Computed values

CH₃CH₂C(O)CCCHCHC adsorbed on the Mo(321) surface by rev-vdW-DF2 → nearest-neighbour C_ads–Mo_surf distance 2.08 angstrom, nearest-neighbour O_ads–Mo_surf distance 2.10 angstrom, maximum C-C bond length within the adsorbate 1.53 angstrom, C–O bond length in the adsorbate 1.38 angstrom